{"formula": "Si-H bond oxidation by HO2⁻ in water (Si cluster model SiH(SiH3)2-H)", "case": "1 further explicit water, etchant at 1 mol/L, multistep oxidation", "xc": "LC-ωPBE-D3(BJ)/SMD//B3LYP-D4", "remark": "this method missed its lab check; the change with temperature is unreliable; with so few waters the separated reactants lie too high, so the etchant seems too reactive", "base-10 logarithm of the per-bond Eyring rate in s⁻¹ at 80 °C and an etchant concentration of 1 mol L⁻¹": -2.5}